Computed values

We ran HSE06 on r2SCAN geometries on an O atom (bonded to 3 Ga; 2.98 Å from the defect) at an O vacancy (charge 0; the missing O was bonded to 1 In and 2 Ga; nearest metals In at 1.1 Å, Ga at 1.5 Å, Ga at 3.2 Å, Ga at 3.3 Å and Ga at 3.4 Å) in amorphous In-Ga-Zn oxide (In:Ga:Zn = 1:4:1) (remark: such values missed their lab check; a learned potential made the glass; includes a lasting rearrangement of the glass) and found that its ¹⁷O NMR quadrupolar coupling parameter C_Q is 6.87 MHz.

We ran PBEsol on vacancy-compensated Al-doped Hf0.5Zr0.5O2 in the antipolar Pbca structure, 6.25% Al on cation sites, 1.56% V_O on O sites (σ = 0, single SQS configuration, Hf15Zr15Al2O63) (remark: not checked against measurements) and found that its ΔE vs. Pca2_1 is 0.6 meV per formula unit.

We ran PBEsol on Sb_2 cluster adsorbed on bare tetragonal W2N(001) adopting the β-Mo2N structure (lowest-energy structure lying parallel to the surface) (remark: the surface is metastable, as it has a lower form) and found that its minimum intra-cluster Sb-Sb bond length is 2.78 Å, its shortest interatomic distance to W in the surface is 2.76 Å, its Bader net charge on the supported cluster (positive = electron-deficient) is -0.33 e, its Σm_Hirshfeld over the cluster atoms (spin only) is 0.0 Bohr magnetons and its adhesion energy relative to the free cluster frozen in its supported geometry (positive = bound) is 5.21 eV.

We ran RPA@PBEsol//r2SCAN+rVV10 on AlMe2Cl adsorbed on hydroxylated monoclinic ZrO2(-111), with 4.5 bridging OH per nm² (adsorbed without dissociation, 0.75/nm²) (remark: not checked against measurements; partly dissociated, with a bond stretched by over 18%; counts from the monomer, though the vapour can be largely dimers; a bond of the surface opens) and found that its adsorption energy, negative when adsorption is favourable is -2.50 eV.

When the gas-phase oxidative addition Ir(acac)(CO)2 + N2H4 → Ir(acac)(NH2)2(CO)2 (acac: acetylacetonate) is calculated with ωB97X-D3(BJ), the entropy of reaction at 298 K and 1 bar is -154.4 J/(mol K) and the zero-point energy correction to the reaction enthalpy is -3.4 kJ/mol.

When the aqueous equilibrium [NbO(OH)3(H2O)2] + NH2OH ⇌ [NbO(NH2OH)(OH)3(H2O)] + H2O (ligand, in any protonation state: hydroxylamine) is calculated with ωB97M-V/SMD//B3LYP-D4 with no outer waters (remark: not checked against measurements, and ωB97M-V/SMD's mean absolute error on binding constants is 8.1 log units), the base-10 logarithm of the equilibrium constant at 25 °C is 2.7 and the standard Gibbs free energy of reaction at 25 °C is -15.4 kJ/mol.

When the gas-phase reaction CH3CH(CH3)CH3 → CH3C(CH3)CH3 + H is calculated with optB88-vdW//PBE0-D3(BJ) (remark: not checked against measurements), the ΔH_298K of reaction is 388.8 kJ/mol.

When the breaking of the germanium-germanium bond in GeH(GeH3)(OH)-GeH3 (a molecular model of germanium) by the HF2⁻ ion in water (3 additional explicit water molecules, 1 M etchant, direct pathway without adduct formation) is calculated with B3LYP-D4/C-PCM (remark: this method missed its lab check; ωB97M-V's barriers for Ge and SiGe are far above those from measured etch rates), the Gibbs free energy at 25 °C of the upper point relative to the lower point (points taken from the ωB97M-V barrier) is 131.2 kJ/mol.

When the reaction of HF with GeCl(OH)2–OGeH3 (model compound for GeO2) that cleaves the Ge–O linkage in aqueous solution (associative pathway, 3 additional explicit waters, etchant concentration 1 mol/L) is calculated with LC-ωPBE-D3(BJ)/SMD//B3LYP-D4 (remark: this method missed its lab check), the Gibbs energy of activation at 25 °C taken as the largest increase from the reactants or any preceding minimum is 39.2 kJ/mol and the log10 of the Eyring rate constant per bond (s⁻¹) at 25 °C and 1 M etchant is 5.9.

When the reaction O-SiHCl2* + NH3 → O-SiHCl(NH2)* + HCl (co-reactant's ligand exchange; following O-H* + SiHCl3 → O-SiHCl2* + HCl; the grafted Si is bonded to one O of the surface) on hydroxylated α-cristobalite SiO2(101) with 4.9 single silanols per nm² (A = 1.63 nm² per surface cell) is calculated with transition-state theory on HSE06-D3(BJ)//r2SCAN+rVV10 (remark: r2SCAN+rVV10 missed its lab check on barriers; the products lie above the transition state), the log10 of the reaction rate per free site in s⁻¹ from the gas at 1 Torr and 100 °C is 2.6, the log10 of the reaction rate per free site in s⁻¹ from the gas at 1 Torr and 200 °C is 2.2, the log10 of the reaction rate per free site in s⁻¹ from the gas at 1 Torr and 300 °C is 2.0, the log10 of the reaction rate per free site in s⁻¹ from the gas at 1 Torr and 400 °C is 1.8, the lg(k/s⁻¹), adsorbed state → TS, at 100 °C is 5.8 and the lg(k/s⁻¹), adsorbed state → TS, at 200 °C is 7.1.

When In migration by the interstitial mechanism in HfZrO4 (Pc) (an ordered alloy, path: the lowest for long-range travel along one line, charge +3) is calculated with r2SCAN (remark: depends on the cell's size; not checked against measurements), the barrier height for migration is 2.27 eV.

We ran LAK on r2SCAN geometries on bulk Ge (Fd-3m) containing Sb_Ge defects at a site fraction of 1.56% (6.8×10²⁰ cm⁻³) (neutral dopants arranged periodically, fixed undoped r2SCAN cell, without spin-orbit interaction, E_c evaluated at L) (remark: the same calculation in HSE06 missed its lab check; the sampled k-points may miss some valleys) and found that its Fermi energy measured from the top of the valence band is 1.118 eV, its blue shift of the absorption edge is 0.360 eV, its electron optical mass is 0.180 mₑ and its bare plasma frequency ω_p is 2.29 eV.

When CF2 on a fluorinated rutile TiO2(110) slab with 5.2 terminal and 5.2 bridging F per square nanometre (adsorbed without dissociation, 0.87/nm²) is calculated with r2SCAN+rVV10 (remark: the surface is metastable, as it has a lower form; at best metastable, as a reacted form is lower in r2SCAN+rVV10), the shortest C-Ti bond length between adsorbate and surface is 2.22 Å and the largest change in C–F bond distance upon adsorption is -0.036 Å.

When the Σ3 (112)[1-10] symmetric tilt grain boundary in CsCl-type NiAl is calculated with PBEsol (remark: not checked against measurements), the work of separation is 3.99 J m⁻².

When gaseous C6HF4 (SMILES Fc1[c]c(F)c(F)cc1F) is calculated with ωB97M-V//ωB97X-D3(BJ) (remark: not checked against measurements; a ground state's spin is unsure; spin-contaminated), the IP_ad is 9.35 eV.

We ran HSE06 on r2SCAN geometries on a Ga atom (bonded to 5 O; 3.59 Å from the defect) at interstitial H (charge -1; as H on metal; nearest metals Zn at 1.6 Å, In at 1.9 Å, Zn at 2.9 Å, In at 3.1 Å and Ga at 3.2 Å) in a-InGaZnO4 (cooling rate 270 K/ps) (remark: such values missed their lab check; a learned potential made the glass; usually not the lowest form at this charge) and found that its gallium-71 quadrupolar coupling C_Q is -32.7 MHz.

When the short-circuited W(110)/Pca2_1-HfO2(001)/W(110) heterostructure (single-domain ferroelectric 8 cation planes thick, misfit taken up by straining bcc W, abrupt interfaces, taking P = 0 for cubic fluorite) is calculated with LDA on r2SCAN+rVV10 geometries (remark: the same calculation in HSE06 missed its lab check), the Φ_n (P pointing away from the interface) is 1.59 eV, the electron SBH at the interface on the head side of the polarization vector is 1.83 eV, the depth of the valence-band maximum below the electrode Fermi level (P away from the interface) is 2.74 eV and the p-type SBH (polarization into the interface) is 2.49 eV.

When gaseous Ga(allyl) (name: (allyl)gallium) is calculated with PBE0-D3(BJ)//ωB97X-D3(BJ) (remark: not checked against measurements; more diffuse functions might bind the anion more; the ion is at best metastable), the adiabatic EA with rearrangement of the anion is 0.07 eV and the vertical detachment energy of the rearranged negative ion is 0.19 eV.

We ran rev-vdW-DF2 on SiH adsorbed on Cu(111) and found that its minimum adsorbate–surface Si–Cu distance is 2.26 Å and its Si–H bond length in the adsorbate is 1.50 Å.

When the reaction Ru(dmpd)* + O* → Ru* + CH3C(CH2)CHC(CH2)(CH3)O* on Ru(10-15) (dmpd: 2,4-dimethylpentadienyl) is calculated with RPBE//rev-vdW-DF2 (remark: a much lower path may exist; an earlier saddle may be higher), the E_a relative to separately adsorbed reactants is 2.43 eV.

We ran optB86b-vdW on r2SCAN geometries on vanadium-site Co in vanadium(III) nitride (No. 187) (rich limits from the elemental reference phases or the onset of spontaneous vacancy formation, neglecting secondary compound phases) (remark: not checked against measurements) and found that its defect formation energy of dissolved Co, V-rich chemical potentials, bulk Co reference is 3.48 eV and its defect formation energy of dissolved Co, N-rich chemical potentials, bulk Co reference is 0.74 eV.

When an O atom (bonded to 4 Zn at 1.95 to 2.02 Å) in amorphous InGaZnO_x (In/Ga/Zn molar ratio 1/1/4) (defect-free quenched configuration #3) is calculated with r2SCAN with semicore states (remark: such values missed their lab check; a learned potential made the glass), the ¹⁷O NMR quadrupolar coupling parameter C_Q is 1.38 MHz.

When the vapor-phase ligand metathesis of Al(CH3)2Cl with SiCl4 giving Al(CH3)Cl2 and SiCl3CH3 is calculated with ωB97X-D3(BJ), the ΔS‡(298 K, 1 bar) relative to separated reactants on the singlet surface is -188.5 J/(mol K) and the zero-point energy correction to the activation enthalpy from separated reactants (singlet pathway) is 7.2 kJ/mol.

When the reaction [S]* + TaCl5 → Cl* + [S]TaCl4* at a full inhibitor layer of butanethiol (bound by BuSH → C4H9* + S* + ½ H2; 2.7 per nm²) on bare W(110) (1.48 nm² cell) is calculated with optB88-vdW//r2SCAN+rVV10 (remark: not checked against measurements; an unconfirmed saddle), the transition-state energy relative to the separated reactants is -0.14 eV and the activation barrier from the adsorbed state is 0.84 eV.

We ran HSE06 on diffusion of interstitial Fe in c-diindium trioxide (path: the lowest for long-range travel, charge +3) (remark: not checked against measurements) and found that its barrier height for migration is 1.13 eV and its migration volume (positive if pressure raises the barrier) is 5.9 Å³.

We ran CCSD(T)//ωB97X-D3(BJ) on the gas-phase dissociation SiF3(SMe) → SiF3 + SMe (remark: not checked against measurements) and found that its BDE at 0 K is 4.03 eV.

When cyclo[CH(Si)CHCHCHCH] adsorbed on Si-terminated NbSi2(10-12) is calculated with rev-vdW-DF2, the shortest bond between an Si atom of the adsorbate and an Si atom of the surface is 2.44 Å, the minimum adsorbate–surface Si–Nb distance is 2.63 Å, the minimum adsorbate–surface C–Si distance is 2.04 Å, the Si–C bond length in the adsorbate is 1.93 Å and the longest C-C bond length in the adsorbate is 1.56 Å.

We ran LC-ωPBE-D3(BJ)/SMD//B3LYP-D4 on the splitting of the silicon–nitrogen bond of Si(NH2)2-NH in the Si(NH2)2NH(SiH2NH) ring, a molecular model of silicon nitride, on reaction with HF2⁻ in water (associative alternative to the lowest reaction path identified, at 1 M etchant with 3 more explicit waters) (remark: this method missed its lab check; ωB97M-V's Si-N barriers are far below those from measured etch rates) and found that its Gibbs energy of activation at 25 °C taken as the largest increase from the reactants or any preceding minimum is 37.9 kJ/mol.

We ran RPBE on an ordered alloy with As substituting for 1 of 32 Si atoms in elemental silicon (No. 227) (electrically neutral I-43m cell of Si31As, shear loading along [11-2] on (111), fully relaxed apart from the imposed shear) (remark: not checked against measurements; earlier instabilities weren't tested) and found that its ideal shear strength (first maximum of the true stress) is 7.50 GPa, its engineering shear strain γ_m corresponding to the stress maximum is 28 % and its solute-induced relative change in the ideal shear strength (ISS) of the host is -3.9 %.

We ran rev-vdW-DF2 on Ni(iPr-amd)2 adsorbed on Ni/Si-terminated NiSi(111) precovered with 2.6 H per nm² (1.54 nm² cell, iPr-amd: N,N'-diisopropylacetamidinate) (remark: this method missed its lab check on clean surfaces; the surface itself rearranges; the layer rearranges into a higher form than its reference, and a lower one may exist; it binds differently on the clean surface) and found that its change in adsorption energy relative to the clean surface (positive = weaker binding) is 0.63 eV.

We ran r2SCAN ΔSCF on r2SCAN+rVV10 geometries on an O atom (bonded to 3 Ti of the surface) of reacted O3 (split into O (on Ti) and O2 (on Ti)) on TiN(111) with a complete O monolayer at the would-be N positions and 1/3 ML of H bound to O (θ = 1.08 nm⁻²) (remark: its lab check passed, but had no case like this; an idealized termination; other products may be lower) and found that its O 1s binding energy (referenced to the Fermi level, calibrated to one measured line) is 530.66 eV.

When the reaction tBuCOOH → O2CtBu* + H* (by O-H scission; tBuCOOH = pivalic acid) on a-HfO2 slab with 6.7 surface OH per nm² (10 Pa gas pressure, 1.19 nm² cell) is calculated with transition-state theory on HSE06-D3(BJ)//r2SCAN+rVV10 (remark: r2SCAN+rVV10 missed its lab check on sticking probabilities; a lower path may exist; an unconfirmed saddle; one patch of a glass that a learned potential made; other bonds change too; the product can fall back, so it assumes a further step that takes 1 s; with estimated vibrations), the log10 of the net rate per site in s⁻¹ at 150 °C, ignoring competing reactions is 0.9, the log10 of the net rate per site in s⁻¹ at 250 °C, ignoring competing reactions is 0.6, the log10 of the net rate per site in s⁻¹ at 350 °C, ignoring competing reactions is -0.8 and the log10 of the net rate per site in s⁻¹ at 450 °C, ignoring competing reactions is -2.6.